Calculated properties

[r²SCAN+D3(BJ)-ATM] Sr2SnO4 (strontium tin oxide) (P42/ncm, tetragonal), point defect Hf_{Sn}, 1 in 4: ΔE_sub = -5.63 eV
[hybrid DFT (HSE06)] Ga4PAs2Sb (Amm2), neutral Ga vacancy (next to 2 As, 1 P and 1 Sb), 32-atom cell: computed largest energy gap near the Fermi level = 0.296 eV, computed electronic gap between occupied and empty levels = 0.000 eV
[HSE12s] MgTaGe (P4/nmm), (100) surface, 11.9 Å film: computed VBM–CBM gap = 0.00 eV
[DFT (r2SCAN)] K2CaSnO4 (potassium calcium tin oxide) (P2/m, monoclinic), point defect F_{O} (next to 1 Ca and 2 Sn), 1 in 16: unit cell dimension a = 5.859 angstrom, b lattice parameter = 3.408 angstrom, lattice parameter c = 6.434 angstrom, relative change in volume per atom = 2.955 %
[DFT (r2SCAN)] CaLa3Fe4O12 (calcium lanthanum iron oxide) (Pm, monoclinic), neutral point defect V_{O} (site 7 of 8), 40-atom cell: near-Fermi-level density of states (DOS, window half-width ≈ 0.4 eV) = 0.242 states/eV per atom, near-EF spin polarization = -24.23 %, total magnetization of the cell = 37.31 μ_B, highest spin magnetic moment among all atomic sites = 3.956 μ_B
[DFT (LDA)] PbCdI4 (lead cadmium iodide) (C2/m, monoclinic), 2D sheet, 1 layer (remark: doubtful: it includes the strain energy of another functional's geometry): heat of formation = -0.85 eV per atom
[DFT-PBEsol] TaV2 Laves phase (Fd-3m, cubic), point defect Cd_{Ta}, 1 in 8: near-Fermi-level density of states (DOS, window half-width ≈ 0.4 eV) = 1.019 states/eV per atom
[MACE-MPA-0 (machine-learned potential)] intermetallic Sc3NiCu2 (Cmmm, orthorhombic): Voigt–Reuss–Hill shear modulus = 43.39 GPa, E_VRH = 112.3 GPa, polycrystalline Poisson's ratio ν (Hill average) = 0.294, vL (polycrystal) = 5.309 km/s, transverse elastic wave velocity in the polycrystal = 2.868 km/s, θD from elastic constants = 371.9 K
[PBEsol+SOC] CuTaVO6 (P1) (remark: not the ground state): magnetic moment = 0.11 μ_B/atom
[DFT-PBEsol] Sr2MgBi2 (Cmc21), (100) surface, 7.3 Å film: IP = 3.77 eV
[DFT (r2SCAN)] L12-ordered AgCu3: heat of formation = 0.09 eV per atom
[DFT-PBEsol] L12 Fe3Ni: unit cell dimension a = 3.501 angstrom, ρ = 8.753 g/cm³, mean nearest-neighbour distance = 2.476 angstrom, minimum interatomic distance = 2.476 angstrom